Computed values

Formula & Symmetry & System & Theory & Remark & Result \\
\hline
wurtzite gallium(III) nitride & - & $\mathrm{Mn_{Ga}}$-$\mathrm{Mg_{Ga}}$ associate, most favourable atomic arrangement for each defect charge & hybrid DFT (HSE06) & not checked against measurements & formation enthalpy change ΔH$_{f}$ of the defect (q = -1, E$_{F}$ = E$_{VBM}$) at -1.5% hydrostatic volumetric strain 82 meV; formation enthalpy change ΔH$_{f}$ of the defect (q = -1, E$_{F}$ = E$_{VBM}$) at +1.5% hydrostatic volumetric strain -85 meV; change in defect formation energy at -2% biaxial strain in the (001) plane for charge state -1, with the Fermi level at the VBM 135 meV; change in defect formation energy at +2% biaxial strain in the (001) plane for charge state -1, with the Fermi level at the VBM -399 meV; ΔE$_{form}$ (-1% strain, uniaxial stress ∥ [100], q = -1, E$_{F}$ at VBM, most stable orientation) -15 meV; ΔE$_{form}$ (+1% strain, uniaxial stress ∥ [100], q = -1, E$_{F}$ at VBM, most stable orientation) -90 meV \\
cubic gallium(III) arsenide & - & $\mathrm{Fe_{i}}$ center, most favourable atomic arrangement for each defect charge & hybrid DFT (HSE06) & - & formation enthalpy change ΔH$_{f}$ of the defect (q = +1, E$_{F}$ = E$_{VBM}$) at -1.5% hydrostatic volumetric strain 61 meV; formation enthalpy change ΔH$_{f}$ of the defect (q = +1, E$_{F}$ = E$_{VBM}$) at +1.5% hydrostatic volumetric strain -57 meV; E$_{f}$(ε) − E$_{f}$(0) for charge state q = +1 with E$_{F}$ at the VBM, biaxial strain ε = -2% in the (001) plane, most favorable orientation 166 meV; E$_{f}$(ε) − E$_{f}$(0) for charge state q = +1 with E$_{F}$ at the VBM, biaxial strain ε = +2% in the (001) plane, most favorable orientation 36 meV; ΔE$_{form}$ (-1% strain, uniaxial stress ∥ [110], q = +1, E$_{F}$ at VBM, most stable orientation) 78 meV; ΔE$_{form}$ (+1% strain, uniaxial stress ∥ [110], q = +1, E$_{F}$ at VBM, most stable orientation) 7 meV \\
bixbyite yttrium(III) oxide & - & $\mathrm{Co_{Y}}$ center, most favourable atomic arrangement for each defect charge & hybrid DFT (HSE06) & the supercell may bias an open shell's anisotropy; not checked against measurements & ΔE^f (q = 0, hydrostatic, ΔV/V$_{0}$ = -1.5%) -177 meV; ΔE^f (q = 0, hydrostatic, ΔV/V$_{0}$ = +1.5%) 166 meV; formation energy shift for q = 0 under -2% in-plane biaxial strain on (001), energetically preferred orientation -284 meV; formation energy shift for q = 0 under +2% in-plane biaxial strain on (001), energetically preferred orientation 171 meV; strain-induced shift in formation energy for the lowest-energy defect orientation, uniaxial stress along [110], -1% strain, q = 0 -77 meV; strain-induced shift in formation energy for the lowest-energy defect orientation, uniaxial stress along [110], +1% strain, q = 0 20 meV \\
zincite (zinc(II) oxide) & - & $\mathrm{S_{O}}$-$\mathrm{Cu_{Zn}}$ associate, most favourable atomic arrangement for each defect charge & hybrid DFT (HSE06) & not checked against measurements & formation enthalpy change ΔH$_{f}$ of the defect (q = +1, E$_{F}$ = E$_{VBM}$) at -1.5% hydrostatic volumetric strain 170 meV; ΔE$_{form}$ (+1% strain, uniaxial stress ∥ [100], q = +1, E$_{F}$ at VBM, most stable orientation) -54 meV \\
diamond cubic elemental silicon & Fd$\bar{3}$m & $\mathrm{H_{i}}$-$\mathrm{Au_{Si}}$ associate, most favourable atomic arrangement for each defect charge & hybrid DFT (HSE06) & - & formation enthalpy change ΔH$_{f}$ of the defect (q = -1, E$_{F}$ = E$_{VBM}$) at -1.5% hydrostatic volumetric strain 45 meV; formation enthalpy change ΔH$_{f}$ of the defect (q = -1, E$_{F}$ = E$_{VBM}$) at +1.5% hydrostatic volumetric strain -46 meV; E$_{f}$(ε) − E$_{f}$(0) for charge state q = -1 with E$_{F}$ at the VBM, biaxial strain ε = -2% in the (001) plane, most favorable orientation -110 meV; E$_{f}$(ε) − E$_{f}$(0) for charge state q = -1 with E$_{F}$ at the VBM, biaxial strain ε = +2% in the (001) plane, most favorable orientation -322 meV; ΔE$_{form}$ (-1% strain, uniaxial stress ∥ [110], q = -1, E$_{F}$ at VBM, most stable orientation) -98 meV; ΔE$_{form}$ (+1% strain, uniaxial stress ∥ [110], q = -1, E$_{F}$ at VBM, most stable orientation) -119 meV \\
disilicon dinitride oxide (Si$_{2}$N$_{2}$O) & Cmc2$_{1}$ & $\mathrm{P_{Si}}$-$\mathrm{P_{Si}}$ associate, most favourable atomic arrangement for each defect charge & hybrid DFT (HSE06) & not checked against measurements & formation enthalpy change ΔH$_{f}$ of the defect (q = -2, E$_{F}$ = E$_{VBM}$) at -1.5% hydrostatic volumetric strain 136 meV; formation enthalpy change ΔH$_{f}$ of the defect (q = -2, E$_{F}$ = E$_{VBM}$) at +1.5% hydrostatic volumetric strain -136 meV; change in defect formation energy at -2% biaxial strain in the (001) plane for charge state -2, with the Fermi level at the VBM 380 meV; change in defect formation energy at +2% biaxial strain in the (001) plane for charge state -2, with the Fermi level at the VBM -338 meV; formation energy relative to the unstrained crystal at -1% strain under [100] uniaxial stress, charge -2, Fermi energy at the valence band edge 26 meV; formation energy relative to the unstrained crystal at +1% strain under [100] uniaxial stress, charge -2, Fermi energy at the valence band edge -45 meV \\
MgO & Fm-3m & N on O's site next to N on O's site, in its lowest form at each charge & hybrid DFT (HSE06) & the supercell may bias an open shell's anisotropy; not checked against measurements & formation enthalpy change ΔH$_{f}$ of the defect (q = +2, E$_{F}$ = E$_{VBM}$) at -1.5% hydrostatic volumetric strain 224 meV; formation enthalpy change ΔH$_{f}$ of the defect (q = +2, E$_{F}$ = E$_{VBM}$) at +1.5% hydrostatic volumetric strain -222 meV; E$_{f}$(ε) − E$_{f}$(0) for charge state q = +2 with E$_{F}$ at the VBM, biaxial strain ε = -2% in the (001) plane, most favorable orientation 430 meV; E$_{f}$(ε) − E$_{f}$(0) for charge state q = +2 with E$_{F}$ at the VBM, biaxial strain ε = +2% in the (001) plane, most favorable orientation -438 meV; ΔE$_{form}$ (-1% strain, uniaxial stress ∥ [110], q = +2, E$_{F}$ at VBM, most stable orientation) 78 meV; ΔE$_{form}$ (+1% strain, uniaxial stress ∥ [110], q = +2, E$_{F}$ at VBM, most stable orientation) -132 meV \\
m-hafnium dioxide & - & $\mathrm{Sc_{Hf}}$-$\mathrm{N_{O}}$ associate, most favourable atomic arrangement for each defect charge & hybrid DFT (HSE06) & the spin is unsure; not checked against measurements & formation enthalpy change ΔH$_{f}$ of the defect (q = +2, E$_{F}$ = E$_{VBM}$) at -1.5% hydrostatic volumetric strain 28 meV; formation enthalpy change ΔH$_{f}$ of the defect (q = +2, E$_{F}$ = E$_{VBM}$) at +1.5% hydrostatic volumetric strain -52 meV; change in defect formation energy at -2% biaxial strain in the (001) plane for charge state +2, with the Fermi level at the VBM -55 meV; change in defect formation energy at +2% biaxial strain in the (001) plane for charge state +2, with the Fermi level at the VBM -139 meV; formation energy relative to the unstrained crystal at -1% strain under [100] uniaxial stress, charge +2, Fermi energy at the valence band edge 18 meV; formation energy relative to the unstrained crystal at +1% strain under [100] uniaxial stress, charge +2, Fermi energy at the valence band edge -24 meV \\
4H-SiC & P63mc & C on Si's site next to a vacancy of Si, in its lowest form at each charge & hybrid DFT (HSE06) & the spin is unsure; not checked against measurements & formation enthalpy change ΔH$_{f}$ of the defect (q = -2, E$_{F}$ = E$_{VBM}$) at -1.5% hydrostatic volumetric strain -145 meV; formation enthalpy change ΔH$_{f}$ of the defect (q = -2, E$_{F}$ = E$_{VBM}$) at +1.5% hydrostatic volumetric strain 125 meV; change in defect formation energy at -2% biaxial strain in the (001) plane for charge state -2, with the Fermi level at the VBM -712 meV; change in defect formation energy at +2% biaxial strain in the (001) plane for charge state -2, with the Fermi level at the VBM 104 meV; ΔE$_{form}$ (-1% strain, uniaxial stress ∥ [100], q = -2, E$_{F}$ at VBM, most stable orientation) -242 meV; ΔE$_{form}$ (+1% strain, uniaxial stress ∥ [100], q = -2, E$_{F}$ at VBM, most stable orientation) -7 meV \\
β-trisilicon tetranitride & - & $\mathrm{B_{Si}}$-$\mathrm{Al_{Si}}$ associate, most favourable atomic arrangement for each defect charge & hybrid DFT (HSE06) & the pair may not be bound; not checked against measurements & formation enthalpy change ΔH$_{f}$ of the defect (q = -2, E$_{F}$ = E$_{VBM}$) at -1.5% hydrostatic volumetric strain -51 meV; formation enthalpy change ΔH$_{f}$ of the defect (q = -2, E$_{F}$ = E$_{VBM}$) at +1.5% hydrostatic volumetric strain 43 meV; change in defect formation energy at -2% biaxial strain in the (001) plane for charge state -2, with the Fermi level at the VBM -190 meV; change in defect formation energy at +2% biaxial strain in the (001) plane for charge state -2, with the Fermi level at the VBM 104 meV; ΔE$_{form}$ (-1% strain, uniaxial stress ∥ [100], q = -2, E$_{F}$ at VBM, most stable orientation) -45 meV; ΔE$_{form}$ (+1% strain, uniaxial stress ∥ [100], q = -2, E$_{F}$ at VBM, most stable orientation) -4 meV \\
wurtzite aluminium nitride & - & $\mathrm{Y_{Al}}$-$\mathrm{Mg_{Al}}$ associate, most favourable atomic arrangement for each defect charge & hybrid DFT (HSE06) & not checked against measurements & formation enthalpy change ΔH$_{f}$ of the defect (q = -1, E$_{F}$ = E$_{VBM}$) at -1.5% hydrostatic volumetric strain 344 meV; formation enthalpy change ΔH$_{f}$ of the defect (q = -1, E$_{F}$ = E$_{VBM}$) at +1.5% hydrostatic volumetric strain -340 meV; change in defect formation energy at -2% biaxial strain in the (001) plane for charge state -1, with the Fermi level at the VBM 1034 meV; change in defect formation energy at +2% biaxial strain in the (001) plane for charge state -1, with the Fermi level at the VBM -1080 meV; ΔE$_{form}$ (-1% strain, uniaxial stress ∥ [100], q = -1, E$_{F}$ at VBM, most stable orientation) 184 meV; ΔE$_{form}$ (+1% strain, uniaxial stress ∥ [100], q = -1, E$_{F}$ at VBM, most stable orientation) -204 meV \\
ZB indium(III) phosphide & - & $\mathrm{Os_{In}}$ center, most favourable atomic arrangement for each defect charge & hybrid DFT (HSE06) & - & ΔE^f (q = 0, hydrostatic, ΔV/V$_{0}$ = -1.5%) -110 meV; ΔE^f (q = 0, hydrostatic, ΔV/V$_{0}$ = +1.5%) 106 meV; formation energy shift for q = 0 under -2% in-plane biaxial strain on (001), energetically preferred orientation -218 meV; formation energy shift for q = 0 under +2% in-plane biaxial strain on (001), energetically preferred orientation 68 meV; strain-induced shift in formation energy for the lowest-energy defect orientation, uniaxial stress along [110], -1% strain, q = 0 -44 meV; strain-induced shift in formation energy for the lowest-energy defect orientation, uniaxial stress along [110], +1% strain, q = 0 -10 meV \\
hexagonal La2O3 & P-3m1 & Al on La's site next to N on O's site, in its lowest form at each charge & hybrid DFT (HSE06) & not checked against measurements & formation enthalpy change ΔH$_{f}$ of the defect (q = -1, E$_{F}$ = E$_{VBM}$) at -1.5% hydrostatic volumetric strain -22 meV; formation enthalpy change ΔH$_{f}$ of the defect (q = -1, E$_{F}$ = E$_{VBM}$) at +1.5% hydrostatic volumetric strain -4 meV; change in defect formation energy at -2% biaxial strain in the (001) plane for charge state -1, with the Fermi level at the VBM -421 meV; change in defect formation energy at +2% biaxial strain in the (001) plane for charge state -1, with the Fermi level at the VBM 151 meV; ΔE$_{form}$ (-1% strain, uniaxial stress ∥ [100], q = -1, E$_{F}$ at VBM, most stable orientation) -64 meV; ΔE$_{form}$ (+1% strain, uniaxial stress ∥ [100], q = -1, E$_{F}$ at VBM, most stable orientation) 3 meV \\
alpha-aluminium oxide & - & $\mathrm{Ge_{Al}}$-$\mathrm{Ge_{Al}}$ associate, most favourable atomic arrangement for each defect charge & hybrid DFT (HSE06) & the pair may not be bound; not checked against measurements & formation enthalpy change ΔH$_{f}$ of the defect (q = +2, E$_{F}$ = E$_{VBM}$) at -1.5% hydrostatic volumetric strain 101 meV; formation enthalpy change ΔH$_{f}$ of the defect (q = +2, E$_{F}$ = E$_{VBM}$) at +1.5% hydrostatic volumetric strain -95 meV; change in defect formation energy at -2% biaxial strain in the (001) plane for charge state +2, with the Fermi level at the VBM 336 meV; change in defect formation energy at +2% biaxial strain in the (001) plane for charge state +2, with the Fermi level at the VBM 117 meV; ΔE$_{form}$ (-1% strain, uniaxial stress ∥ [100], q = +2, E$_{F}$ at VBM, most stable orientation) 59 meV; ΔE$_{form}$ (+1% strain, uniaxial stress ∥ [100], q = +2, E$_{F}$ at VBM, most stable orientation) 20 meV \\
cubic diamond (carbon) & - & $\mathrm{C_{i}}$-$\mathrm{Si_{C}}$ associate, most favourable atomic arrangement for each defect charge & hybrid DFT (HSE06) & - & formation enthalpy change ΔH$_{f}$ of the defect (q = -2, E$_{F}$ = E$_{VBM}$) at -1.5% hydrostatic volumetric strain 852 meV; formation enthalpy change ΔH$_{f}$ of the defect (q = -2, E$_{F}$ = E$_{VBM}$) at +1.5% hydrostatic volumetric strain -832 meV; E$_{f}$(ε) − E$_{f}$(0) for charge state q = -2 with E$_{F}$ at the VBM, biaxial strain ε = -2% in the (001) plane, most favorable orientation 702 meV; E$_{f}$(ε) − E$_{f}$(0) for charge state q = -2 with E$_{F}$ at the VBM, biaxial strain ε = +2% in the (001) plane, most favorable orientation -2928 meV; ΔE$_{form}$ (-1% strain, uniaxial stress ∥ [110], q = -2, E$_{F}$ at VBM, most stable orientation) 92 meV; ΔE$_{form}$ (+1% strain, uniaxial stress ∥ [110], q = -2, E$_{F}$ at VBM, most stable orientation) -815 meV \\
zincblende gallium(III) phosphide & F$\bar{4}$3m & $\mathrm{Hf_{Ga}}$ center, most favourable atomic arrangement for each defect charge & hybrid DFT (HSE06) & not checked against measurements & ΔE^f (q = 0, hydrostatic, ΔV/V$_{0}$ = -1.5%) 97 meV; ΔE^f (q = 0, hydrostatic, ΔV/V$_{0}$ = +1.5%) -94 meV; formation energy shift for q = 0 under -2% in-plane biaxial strain on (001), energetically preferred orientation 58 meV; formation energy shift for q = 0 under +2% in-plane biaxial strain on (001), energetically preferred orientation -223 meV; strain-induced shift in formation energy for the lowest-energy defect orientation, uniaxial stress along [110], -1% strain, q = 0 15 meV; strain-induced shift in formation energy for the lowest-energy defect orientation, uniaxial stress along [110], +1% strain, q = 0 -52 meV \\
bixbyite In2O3 & Ia-3 & N on O's site next to Ti on In's site, in its lowest form at each charge & hybrid DFT (HSE06) & not checked against measurements & formation enthalpy change ΔH$_{f}$ of the defect (q = +2, E$_{F}$ = E$_{VBM}$) at -1.5% hydrostatic volumetric strain -46 meV; formation enthalpy change ΔH$_{f}$ of the defect (q = +2, E$_{F}$ = E$_{VBM}$) at +1.5% hydrostatic volumetric strain 40 meV; E$_{f}$(ε) − E$_{f}$(0) for charge state q = +2 with E$_{F}$ at the VBM, biaxial strain ε = -2% in the (001) plane, most favorable orientation -103 meV; E$_{f}$(ε) − E$_{f}$(0) for charge state q = +2 with E$_{F}$ at the VBM, biaxial strain ε = +2% in the (001) plane, most favorable orientation 28 meV; ΔE$_{form}$ (-1% strain, uniaxial stress ∥ [110], q = +2, E$_{F}$ at VBM, most stable orientation) -39 meV; ΔE$_{form}$ (+1% strain, uniaxial stress ∥ [110], q = +2, E$_{F}$ at VBM, most stable orientation) -16 meV \\
rutile SnO2 & P42/mnm & In on Sn's site next to N on O's site, in its lowest form at each charge & hybrid DFT (HSE06) & the supercell may bias an open shell's anisotropy; not checked against measurements & formation enthalpy change ΔH$_{f}$ of the defect (q = +3, E$_{F}$ = E$_{VBM}$) at -1.5% hydrostatic volumetric strain 210 meV; formation enthalpy change ΔH$_{f}$ of the defect (q = +3, E$_{F}$ = E$_{VBM}$) at +1.5% hydrostatic volumetric strain -227 meV; change in defect formation energy at -2% biaxial strain in the (001) plane for charge state +3, with the Fermi level at the VBM 277 meV; change in defect formation energy at +2% biaxial strain in the (001) plane for charge state +3, with the Fermi level at the VBM -389 meV; ΔE$_{form}$ (-1% strain, uniaxial stress ∥ [100], q = +3, E$_{F}$ at VBM, most stable orientation) 1 meV; ΔE$_{form}$ (+1% strain, uniaxial stress ∥ [100], q = +3, E$_{F}$ at VBM, most stable orientation) -67 meV \\
monoclinic zirconium oxide & - & $\mathrm{Ta_{Zr}}$-$\mathrm{La_{Zr}}$ associate, most favourable atomic arrangement for each defect charge & hybrid DFT (HSE06) & not checked against measurements & ΔE^f (q = 0, hydrostatic, ΔV/V$_{0}$ = -1.5%) 167 meV; ΔE^f (q = 0, hydrostatic, ΔV/V$_{0}$ = +1.5%) -187 meV; strain-induced shift in formation energy under -2% in-plane biaxial strain on (001), charge state q = 0 239 meV; strain-induced shift in formation energy under +2% in-plane biaxial strain on (001), charge state q = 0 -325 meV; change in defect formation energy at -1% strain under uniaxial stress along [100], charge state 0 51 meV; change in defect formation energy at +1% strain under uniaxial stress along [100], charge state 0 -59 meV \\
zirconium orthosilicate (ZrSiO$_{4}$) & I4$_{1}$/amd & $\mathrm{P_{Si}}$-$\mathrm{Al_{Si}}$ associate, most favourable atomic arrangement for each defect charge & hybrid DFT (HSE06) & the supercell may bias an open shell's anisotropy; not checked against measurements & formation enthalpy change ΔH$_{f}$ of the defect (q = +1, E$_{F}$ = E$_{VBM}$) at -1.5% hydrostatic volumetric strain 75 meV; formation enthalpy change ΔH$_{f}$ of the defect (q = +1, E$_{F}$ = E$_{VBM}$) at +1.5% hydrostatic volumetric strain -75 meV; change in defect formation energy at -2% biaxial strain in the (001) plane for charge state +1, with the Fermi level at the VBM 97 meV; change in defect formation energy at +2% biaxial strain in the (001) plane for charge state +1, with the Fermi level at the VBM -83 meV; ΔE$_{form}$ (-1% strain, uniaxial stress ∥ [100], q = +1, E$_{F}$ at VBM, most stable orientation) -12 meV; ΔE$_{form}$ (+1% strain, uniaxial stress ∥ [100], q = +1, E$_{F}$ at VBM, most stable orientation) -57 meV \\
beta-gallia & C2/m & $\mathrm{Zn_{Ga}}$-$\mathrm{Mg_{Ga}}$ associate, most favourable atomic arrangement for each defect charge & hybrid DFT (HSE06) & the supercell may bias an open shell's anisotropy; not checked against measurements & formation enthalpy change ΔH$_{f}$ of the defect (q = -1, E$_{F}$ = E$_{VBM}$) at -1.5% hydrostatic volumetric strain 116 meV; formation enthalpy change ΔH$_{f}$ of the defect (q = -1, E$_{F}$ = E$_{VBM}$) at +1.5% hydrostatic volumetric strain -119 meV; change in defect formation energy at -2% biaxial strain in the (001) plane for charge state -1, with the Fermi level at the VBM 229 meV; change in defect formation energy at +2% biaxial strain in the (001) plane for charge state -1, with the Fermi level at the VBM -416 meV; formation energy relative to the unstrained crystal at -1% strain under [100] uniaxial stress, charge -1, Fermi energy at the valence band edge 49 meV; formation energy relative to the unstrained crystal at +1% strain under [100] uniaxial stress, charge -1, Fermi energy at the valence band edge -55 meV \\
diamond-cubic Ge & Fd-3m & Al on Ge's site next to interstitial H, in its lowest form at each charge & hybrid DFT (HSE06) & - & ΔE^f (q = 0, hydrostatic, ΔV/V$_{0}$ = -1.5%) 83 meV; ΔE^f (q = 0, hydrostatic, ΔV/V$_{0}$ = +1.5%) -83 meV; formation energy shift for q = 0 under +2% in-plane biaxial strain on (001), energetically preferred orientation -152 meV; strain-induced shift in formation energy for the lowest-energy defect orientation, uniaxial stress along [110], -1% strain, q = 0 29 meV; strain-induced shift in formation energy for the lowest-energy defect orientation, uniaxial stress along [110], +1% strain, q = 0 -46 meV \\
hafnium orthosilicate (HfSiO$_{4}$) & I4$_{1}$/amd & $\mathrm{V_{O}}$-$\mathrm{Al_{Si}}$ associate, most favourable atomic arrangement for each defect charge & hybrid DFT (HSE06) & not checked against measurements & formation enthalpy change ΔH$_{f}$ of the defect (q = +1, E$_{F}$ = E$_{VBM}$) at -1.5% hydrostatic volumetric strain 67 meV; formation enthalpy change ΔH$_{f}$ of the defect (q = +1, E$_{F}$ = E$_{VBM}$) at +1.5% hydrostatic volumetric strain -78 meV; change in defect formation energy at -2% biaxial strain in the (001) plane for charge state +1, with the Fermi level at the VBM 64 meV; change in defect formation energy at +2% biaxial strain in the (001) plane for charge state +1, with the Fermi level at the VBM -104 meV; ΔE$_{form}$ (-1% strain, uniaxial stress ∥ [100], q = +1, E$_{F}$ at VBM, most stable orientation) -53 meV; ΔE$_{form}$ (+1% strain, uniaxial stress ∥ [100], q = +1, E$_{F}$ at VBM, most stable orientation) -103 meV \\
ordered Hf$_{0.5}$Zr$_{0.5}$O$_{2}$ & Pc & $\mathrm{Ti_{Hf}}$-$\mathrm{La_{Hf}}$ associate, chemically ordered alloy, most stable configuration at every charge state & hybrid DFT (HSE06) & the pair may not be bound; the supercell may bias an open shell's anisotropy; not checked against measurements & formation enthalpy change ΔH$_{f}$ of the defect (q = -2, E$_{F}$ = E$_{VBM}$) at -1.5% hydrostatic volumetric strain 293 meV; formation enthalpy change ΔH$_{f}$ of the defect (q = -2, E$_{F}$ = E$_{VBM}$) at +1.5% hydrostatic volumetric strain -283 meV; change in defect formation energy at -2% biaxial strain in the (001) plane for charge state -2, with the Fermi level at the VBM 411 meV; change in defect formation energy at +2% biaxial strain in the (001) plane for charge state -2, with the Fermi level at the VBM -447 meV; formation energy relative to the unstrained crystal at -1% strain under [100] uniaxial stress, charge -2, Fermi energy at the valence band edge 26 meV; formation energy relative to the unstrained crystal at +1% strain under [100] uniaxial stress, charge -2, Fermi energy at the valence band edge -42 meV \\